Computed values

Crystal	Space group	System	Functional	Remark	Result
Si0.5Ge0.5(100)-(2×1), with one H on each dimer atom	-	surface Si atom (bonded to H and 2 Ge, and to O of the adsorbate; 0.6 Å above the adsorbate-free surface's top heavy atom) beside reacted O2 (inserted into a surface Si-Si bond), coverage 0.82 per nm²	HSE06 ΔSCF on r2SCAN+rVV10 geometries	one random arrangement of the alloy; other products may be lower	Si 2p3/2 core-electron binding energy (CEBE) from the adsorbate-free substrate's vacuum level on a scale anchored to one measured line 104.99 eV; Si 2p3/2 chemical shift referenced to the substrate's own Si 2p3/2 line 0.99 eV
gaseous GeFBr3⁺	-	doublet, cation of: tribromofluorogermane	ωB97X-D3(BJ)	-	min. Hirshfeld spin on one Br atom -0.01; maximum Hirshfeld spin population on a single Br atom 0.50
A-type lanthana	-	pair made of hydrogen at an interstitial site and a lanthanum monovacancy, ground-state configuration in each charge state	r2SCAN	not checked against measurements	P_min (q = -2, E_F at VBM), lowest principal value of the elastic dipole tensor P_ij (P > 0 for expansion) 2.0 eV; middle principal elastic dipole moment at charge -2, Fermi level at VBM (sign convention: positive expands the crystal) 6.3 eV; highest principal component of the elastic dipole tensor, P_max (charge state -2, Fermi level at the valence band maximum, positive for expansion of the host) 7.2 eV
reaction of Cl₂ with Si(OH)(SiH₃)₃ in water to give SiCl(OH)(SiH₃)₂ and SiH₃Cl	-	undissociated species, c = 1 mol/L, pure H2O as implicit solvent only	LC-ωPBE-D3(BJ)/SMD//B3LYP-D4	checked against only a few measurements	Δ_rG(25 °C) -372.2 kJ mol⁻¹
bare MgO(100)	-	surface Mg atom (bonded to 5 O, and to O of the adsorbate; 0.1 Å above the adsorbate-free surface's top heavy atom) beside intact adsorbed MeOH, coverage 0.71 per nm²	r2SCAN on r2SCAN+rVV10 geometries	-	Bader charge on Mg in the ground state 1.68 e; q_Bader(Mg) with the core hole (hole charge included) 2.29 e
neutral F loss channel in DEA to gaseous CHF₂CF₂CH₂F leaving CHF₂CFCH₂F⁻ as a loosely bound complex	-	parent molecule: 1,1,2,2,3-pentafluoropropane	B2GP-PLYP-D3(BJ)//ωB97X-D3(BJ)	not checked against measurements	thermodynamic threshold energy at 0 K 2.22 eV
clean NiAl(110) versus amorphous SiO₂ with a surface OH density of 4.1 per nm²	-	initial uptake of MoCl5 after the inhibitor aniline (100 Pa; a layer with a one-molecule gap in each cell wherever it stays), precursor partial pressure 10 Pa	transition-state theory on optB88-vdW//r2SCAN+rVV10 (no better than guessing on published processes)	r2SCAN+rVV10 missed its lab check on sticking probabilities; first steps on ideal surfaces, not a film's selectivity; one patch of a glass that a learned potential made; the slab has a lower form; this approach missed its lab check on selectivity	orders of magnitude in uptake-rate ratio, NiAl(110) over SiO₂, at 250 °C 0.0; orders of magnitude in uptake-rate ratio, NiAl(110) over SiO₂, at 400 °C 0.4; orders of magnitude in uptake-rate ratio, NiAl(110) over SiO₂, at 550 °C 1.0
intermediate complex in the ligand exchange Co(CH₂CHCH₂)(CO)₃ + Al(CH₃)₂Cl → CoCl(CO)₃ + Al(CH₂CHCH₂)(CH₃)₂ in the gas phase	-	singlet state, old and new bonds both present	PW6B95-D3(BJ)//ωB97X-D3(BJ)	not checked against measurements	H_rel (298 K, separated reactants as zero) 0.2 kJ mol⁻¹
InGaZnO₄ (amorphous, quench rate = 270 K/ps)	-	O atom (of a hydroxyl; neighbours Zn at 2.00 Å (which has 5 O), Ga at 2.05 Å (6 O), In at 2.25 Å (6 O); H at 0.975 Å; 0.97 Å from the defect) at interstitial H (charge -1; as a hydroxyl; nearest metals Zn at 2.5 Å, Ga at 2.8 Å, In at 2.9 Å, Zn at 3.0 Å and Ga at 3.1 Å)	LAK ΔSCF on r2SCAN geometries	a learned potential made the glass; metals trap two of the electrons, and in HSE06 such forms are almost never as stable as charge +1; includes a lasting rearrangement of the glass; without the cell's charged background, about 0.2 eV higher per unit of positive charge	core-electron binding energy shift ΔCEBE of O 1s from the O mean in the defect-free film 1.63 eV
SF4 adsorbed on α-quartz SiO2(0001) with 9.7 geminal silanols per nm²	-	coverage 0.70 per nm², intact	RPBE-D3//r2SCAN+rVV10	the same calculation in r2SCAN+rVV10 missed its lab check	energy of adsorption, negative when adsorption is favorable -0.23 eV
monoclinic zirconium dioxide	P2₁/c	pair made of hydrogen at an interstitial site and a substitutional fluorine impurity at the oxygen site, charge 0, at a 3-fold site of O, C1 symmetry, atom: the defect's H, with 3 Zr, 1 F and 3 O as neighbours	r2SCAN	-	highest local vibrational mode (LVM) frequency with only this atom allowed to move 1361 cm⁻¹; single-atom vibrational frequency along the axis of intermediate stiffness with all other atoms frozen 1314 cm⁻¹; lowest principal Einstein frequency of the atom with the rest of the lattice held fixed 895 cm⁻¹
Si–N bond cleavage in Si(NH₂)₃-NHBH₂ (a cluster model of SiBN) by HF together with H₃O⁺ in aqueous solution	-	3 more waters included explicitly, 1 mol dm⁻³ etchant with its components already associated, proceeds associatively	ωB97M-V/SMD//B3LYP-D4	this method missed its lab check	E_el(INT3, adduct) − E_el(separated reactants) -182.1 kJ mol⁻¹; electronic energy of the fourth transition state relative to the separated reactants (Si-F forms) -168.4 kJ/mol; ΔE_elec of adduct IM4 relative to the isolated reactants -258.4 kJ mol⁻¹; electronic energy of the fifth transition state relative to the separated reactants (Si-N breaks and 2 H transfers) -133.6 kJ/mol; product complex (PC) electronic energy relative to infinitely separated reactants -251.6 kJ mol⁻¹